| Compound | Space group | Theory | Result |
|---|---|---|---|
| orthorhombic K2Ni2Sn(CN)4 | Fmm2, no. 42 | r²SCAN | formation energy from the elements -0.14 eV/atom |
| trigonal Na2VF6 (sodium vanadium fluoride) | P-31m, no. 162 | r²SCAN+U | mean atomic volume 12.6 A^3/atom |
| BiGaO3 | Cm | optB86b-vdW | net magnetic moment μ 0.00 Bohr magnetons per atom |
| orthorhombic NaCuTe (sodium copper telluride) | Pnma, no. 62 | HSEsol | net magnetic moment μ 0.00 Bohr magnetons per atom |